Computed values

Ga2 H8 Mg1 (P3̄m1) | rev-vdW-DF2 (remark: without LO-TO splitting) | highest optical phonon frequency at Γ 2020 cm-1
Au1 La1 (Cmcm) | PET-OMat-S (machine-learned potential) (remark: without LO-TO splitting) | highest optical phonon frequency at Γ 112 cm-1
Ga1 In2 N4 Y1 (Cm) | PET-OMat-S (machine-learned potential) (remark: without LO-TO splitting) | highest optical phonon frequency at Γ 604 cm-1
Mo1 O9 W2 (P3̄m1) | DFT (PBEsol) (remark: without LO-TO splitting) | highest optical phonon frequency at Γ 1033 cm-1